DFT results

Q: What does PBEsol give for the (11-20) surface of SrAl2Si2 (space group No. 164) (8.4 Å slab)?
A: The E_surf is 0.9 J/m^2.